Simulation summary

- Ti₂Fe (No. 139): EAM (force field) (remark: doubtful: it relaxed to a cell whose proportions differ from the given one's by over 8%) mean atomic volume 15 Å³ per atom
- Cu₃SbTe₄ (No. 215): SOGGA mean atomic volume 27 Å³ per atom